4H-SiC (P63mc), vanadium (V, which isn't a vacancy) on Si's site next to interstitial F, in its lowest form at each charge | DD-r²SCAN (remark: not checked against measurements) | relaxation volume (charge 0): 10.4 Å³ | slope of the formation energy with tensile biaxial strain in the (001) plane (charge 0): -288 meV/% | slope of the formation energy with tensile strain under uniaxial stress along [100] (charge 0, minimum over orientations): -120 meV/% | slope of the formation energy with tensile strain under uniaxial stress along [100] (charge 0, maximum over orientations): -105 meV/%
Al7 B1 N8 (Cm, #8), niobium-for-boron substitution (Nb_{B}), chemically ordered alloy | r²SCAN with HSE06 band edges (remark: such peaks were too low in GaN) | emission peak if radiative (hole capture at charge +1): 1.83 eV
amorphous oxide with a metal composition of In:Ga:Zn = 1:2:1, O atom (neighbours Ga at 1.81 Å (which has 4 O), Zn at 2.08 Å (5 O), In at 2.14 Å (5 O); 2.91 Å from the defect) at interstitial H (charge -1; as H on metal; nearest metals Ga at 1.6 Å, Zn at 2.6 Å, Ga at 2.8 Å, Zn at 2.9 Å and In at 3.0 Å) | LAK ΔSCF on r²SCAN geometries (remark: not checked against measurements; a learned potential made the glass; usually not the lowest form at this charge; includes a lasting rearrangement of the glass; without the cell's charged background, about 0.2 eV higher per unit of positive charge) | core-level O 1s binding-energy shift (relative to its element's mean in the defect-free film): -0.20 eV
amorphous Ga-Zn mixed oxide with a molar Ga-to-Zn ratio of 5:1, Ga atom (neighbours O at 1.92, 1.96 and 1.99 Å; H at 1.61 and 1.87 Å; nearest metal Ga at 3.02 Å; 1.61 Å from the defect) at an O vacancy holding two H (charge 0; as two H on metals; the missing O was bonded to 2 Ga and 1 Zn; nearest metals Ga at 1.7 Å, Ga at 1.9 Å, Zn at 2.0 Å, Ga at 3.0 Å and Ga at 3.2 Å) | LAK on r²SCAN geometries (remark: such values missed their lab check; a learned potential made the glass) | quadrupole coupling C_Q of ⁷¹Ga: -27.4 MHz | field-gradient asymmetry η: 0.80